Calculated properties

NbS2 in No. 194, two-dimensional (2D) nanosheet, 1-layer slab by LDA+SOC -> density of states within about 0.2 eV of the Fermi level 0.854 states/eV per atom
ordered W0.25Mo0.75C(100) surface in No. 44, 7.2 Å thick film by rev-vdW-DF2 (remark: doubtful) -> density of states within about 0.2 eV of the Fermi level 0.412 states/eV per atom
CeAsS(100) surface in No. 129, 5.9 Å thick film by DFT (r2SCAN) -> density of states within about 0.2 eV of the Fermi level 0.935 states/eV per atom, spin polarisation near the Fermi level 69.93 %, largest spin moment on one atom 0.665 μB
Th2Ag(101) surface in No. 140, 11.3 Å thick film by r2SCAN+SOC -> density of states within about 0.2 eV of the Fermi level 1.264 states/eV per atom
delta-WN(11-20) surface, 7.2 Å thick film by DFT (PBE) -> density of states within about 0.2 eV of the Fermi level 0.614 states/eV per atom
CuO(101) surface in No. 131, 10.1 Å thick film by DFT (PBEsol) -> density of states within about 0.2 eV of the Fermi level 0.593 states/eV per atom
WP2(010) surface in No. 36, 16.7 Å thick film by DFT (PBEsol) -> density of states within about 0.2 eV of the Fermi level 0.323 states/eV per atom
PtNiSi in P3m1, (11-20) surface, 5.8 Å film by RPBE -> density of states within about 0.2 eV of the Fermi level 0.653 states/eV per atom